1. PtAu4Ag4 (I4/mmm), (110) surface, 12.1 Å film: r²SCAN work function 4.7 eV
2. NiCuO₂ (C2/m, No. 12), (100) slab, film 4.8 angstroms in thickness: r²SCAN+rVV10 (remark: doubtful) net magnetic moment μ 0.2 μ_B/atom
3. Bi₂O₂Se (I4/mmm, No. 139), Co substitutional on Bi (Co_Bi), 1/10 substitution: PBEsol+SOC total magnetization of the cell 1.994 Bohr magnetons, maximum local spin moment 1.495 Bohr magnetons, maximum absolute local orbital moment 0.027 Bohr magnetons
4. Zn₄SrSi₃ (P4/mmm, No. 123), neutral Zn vacancy (V_Zn), calculated in a cell of 32 atoms: r²SCAN average nearest-neighbor outward relaxation at the defect site -0.032 Å, largest atomic shift in the host crystal 0.085 Å
5. In₂AgNb (P4/mmm, No. 123), neutral Ag vacancy (V_Ag), 32-atom host supercell, chemical potentials taken from the elemental phases: r²SCAN+D3(BJ) defect formation energy 0.9 eV
6. thortveitite-type Ca2As2O7 (C2/m), (110) surface, 16.6 Å film: HSE06 mean nearest-neighbor separation 1.785 Å, extent of the slab's atomic coordinates along the surface normal 15.52 Å, min. internuclear distance 1.654 Å
7. NbHf₄S₁₀ (C2/m, No. 12), sheet, 2-layer-thick film: HSE12s work function 5.5 eV
8. Sc7InN8 (Pmmm): HSE06 calculated widest DOS gap near the Fermi level EF 1.308 eV, calculated E_LUMO − E_HOMO 1.308 eV
9. PtTe (P6₃/mmc, No. 194), Li substitutional on Pt (Li_Pt), 1/16 substitution: r²SCAN electronic density of states near the Fermi level (within about 0.4 eV) 0.508 states/eV per atom
10. Al₂InSb₃ (Pm, No. 6), neutral In vacancy (V_In) (site 1 of 2), calculated in a cell of 24 atoms: r²SCAN calculated widest DOS gap near the Fermi level EF 0.889 eV, calculated E_LUMO − E_HOMO 0.000 eV
11. Ni₅Cr (P4/mmm, No. 123), (110) slab, film 8.6 angstroms in thickness: PBEsol (remark: doubtful: the cells may be in different spin or electronic states, so their differences needn't come from the stated change) surface energy 2.8 J/m²
12. Zn₂Pd₃Ti (P4/mmm, No. 123), neutral Pd vacancy (V_Pd) (next to 4 Pd and 8 Zn), calculated in a cell of 24 atoms: r²SCAN electronic density of states near the Fermi level (within about 0.4 eV) 0.450 states/eV per atom, near-EF spin polarization 17.75 %, total magnetization of the cell 3.04 Bohr magnetons, maximum local spin moment 0.666 Bohr magnetons
13. UCs₂Br₆ (Fm3̄m, No. 225), (111) slab, film 12.7 angstroms in thickness: MGGAC ionization potential 6.0 eV
14. CaMg2Cu2 (I4/mmm), neutral Ca-on-Cu antisite, 25-atom cell: r²SCAN electronic density of states near the Fermi level (within about 0.4 eV) 0.489 states/eV per atom
15. In₃P₂As (Pm, No. 6), Sb substitutional on P (Sb_P) (site 3 of 4), 25% Sb doping: B1WC (remark: doubtful: the run may have ended in a false, metastable or unconverged electronic or spin state) calculated E_LUMO − E_HOMO 0.136 eV
16. Rh3Mg2In (P4/mmm): r²SCAN+SOC electronic density of states near the Fermi level (within about 0.4 eV) 0.442 states/eV per atom
17. BiIr₂SbSe₂ (P2₁, No. 4): HSE06 calculated band-gap energy 1.4 eV
18. A15 W₃Si, Ge substitutional on Si (Ge_Si), 25% Ge doping: AM05 electronic density of states near the Fermi level (within about 0.4 eV) 0.426 states/eV per atom
19. AlBa₂ (C2/m, No. 12): PET-MAD-S 1.6 (machine-learned potential) B0 15 GPa
20. GeSi₅ (Amm2, No. 38), C substitutional on Ge (C_Ge), 1/12 substitution: r²SCAN+rVV10+SOC (remark: doubtful: it includes the strain energy of another functional's geometry) substitution energy 1.4 eV
21. Rh₄YGe₂ (P4₂/mnm, No. 136), (001) slab, film 3.8 angstroms in thickness: PET-OMAD-S (machine-learned potential) surface energy 1.9 J/m²
22. ZnBe₂Se₃ (Cc, No. 9), (010) slab, film 11.3 angstroms in thickness: PET-OMAD-S (machine-learned potential) surface energy 0.5 J/m²
23. Bi₂ZnZr₃Hf₃ (P31m, No. 157), neutral Hf-on-Bi antisite defect (Hf_Bi), 27-atom host supercell, chemical potentials taken from the elemental phases: OFR2 (remark: doubtful: it includes the strain energy of another functional's geometry) defect formation energy 2.6 eV
24. Ga₃ZnAg₄Ca₂ (P4̄m2, No. 115): HISS electronic density of states near the Fermi level (within about 0.4 eV) 0.371 states/eV per atom
25. AgPd₄O₈ (C2/m, No. 12), (110) slab, film 15.6 angstroms in thickness: HSE06 electronic density of states near the Fermi level (within about 0.2 eV) 0.293 states/eV per atom
26. SnTe5, (100) film, about 11 Å thick, with S for the outermost Te: HSE06 electronic density of states near the Fermi level (within about 0.2 eV) 0.323 states/eV per atom
27. Al₂BiLaO₆ (R3, No. 146), neutral O vacancy (V_O) (site 2 of 2), 40-atom host supercell, chemical potentials taken from the elemental phases: r²SCAN+D3(BJ)-ATM defect formation energy 5.4 eV
28. AgPt₂B (R3m, No. 160), (112̄0) slab, film 7.6 angstroms in thickness: HSE06 electronic density of states near the Fermi level (within about 0.2 eV) 0.295 states/eV per atom
29. FrScSe2 (P63/mmc), P substituting for Se, 1 in 16: PBEsol (remark: doubtful) total magnetization of the cell 0.333 Bohr magnetons, maximum local spin moment 0.102 Bohr magnetons
30. Ta4RhSn (I422): r²SCAN+rVV10 volume per atom 18 Å³ per atom
31. Pt₂MnSc (I4/mmm, No. 139): SevenNet-l3i5 (machine-learned potential) formation energy per atom -0.9 eV atom⁻¹
32. BiSc₂O₂ (I4/mmm, No. 139), (101) slab, film 7.0 angstroms in thickness: r²SCAN (remark: doubtful: the k-mesh, or the interpolation on it, may be too coarse) work function 3.0 eV